DFT results

Calculations on one additional He atom incorporated in an amorphous Ru50Ta50 matrix (in one cell, at the highest saddle of the easiest endless path, with nearby atoms Ta 2.00, Ta 2.01, Ta 2.25, Ta 2.36, Ta 2.53 Å away) with r2SCAN meta-GGA (remark: a learned potential made the glass) yield a Bader atomic charge q(He) of -0.20 e, an approx. partial volume V_He of 7.3 Å³ and a largest single-atom displacement in the host matrix (species: Ta) of 0.32 Å.
With r2SCAN+rVV10, we obtain for one He atom in amorphous Sc2O3 (at one cell's bottleneck, in a ring of 5 Sc and 5 O atoms, centred 1.62 Å from the nearest atom of the undisturbed glass, closest contact He to O 2.03 Å, at the transition state) (remark: a learned potential made the glass; bonds of the glass change) a net atomic charge on He (Bader) of -0.05 e, a maximum displacement d_max of any glass atom of 0.53 Å and an E_strain (glass) of 0.66 eV.
Calculations on one additional He atom incorporated in an amorphous Ta36Si14N50 matrix (in one cell, at the highest saddle of the easiest endless path, with nearby atoms Ta 1.84, Si 2.06, N 2.17 Å away) with r2SCAN meta-GGA (remark: a learned potential made the glass) yield a Bader atomic charge q(He) of -0.08 e, an approx. partial volume V_He of 9.4 Å³ and a largest single-atom displacement in the host matrix (species: Si) of 1.09 Å.
Calculations on an extra He atom in amorphous WSi2 (in one cell, at the highest saddle of the easiest endless path, with nearby atoms W 1.81, Si 2.23, W 2.38 Å away) with r2SCAN meta-GGA (remark: a learned potential made the glass) yield a Bader atomic charge q(He) of -0.13 e, an approx. partial volume V_He of 7.0 Å³ and a largest single-atom displacement in the host matrix (species: W) of 0.31 Å.
With r2SCAN meta-GGA, we obtain for one additional He atom incorporated in an amorphous Ta2N matrix (single cell, highest saddle point on the lowest-barrier percolation path, Ta neighbors at 1.90, 2.00 and 2.30 Å) (remark: a learned potential made the glass) a Bader atomic charge q(He) of -0.15 e, an approx. partial volume V_He of 7.8 Å³ and a largest single-atom displacement in the host matrix (species: Ta) of 0.26 Å.
With r2SCAN+rVV10, we obtain for one He atom in Si-rich a-SiN:H with 13 at.% H (Si52N56H16 model) (energetically preferred site in one glass model, centered 2.15 Å from the nearest atom of the unperturbed network, closest approach He–H at 2.19 Å, guest at rest) (remark: the glass is a bond-switching model) a net atomic charge on He (Bader) of -0.02 e, a maximum displacement d_max of any glass atom of 0.05 Å and an E_strain (glass) of 0.00 eV.
With r2SCAN+rVV10, we obtain for one He atom in glassy SnO2 (energetically preferred site in one glass model, centered 1.9 Å from the nearest atom of the unperturbed network, closest approach He–O at 2.27 Å, guest at rest) (remark: a learned potential made the glass) a net atomic charge on He (Bader) of -0.03 e, a maximum displacement d_max of any glass atom of 0.41 Å and an E_strain (glass) of 0.14 eV.
With r2SCAN meta-GGA, we obtain for He trapped at a vacancy of Ti in TiSi (space group Pnma) (He next to 7 Si and 6 Ti) a q_Bader(He) of -0.10 e and a volume of the He atom's Bader basin of 5.7 Å³.
Calculations on He trapped at a vacancy of Ti in AlN2Ti (space group #141) (He-N coordination number 6, one Al leaves its site to form the antisite Al_Ti) with r2SCAN meta-GGA yield a q_Bader(He) of -0.06 e and a volume of the He atom's Bader basin of 4.7 Å³.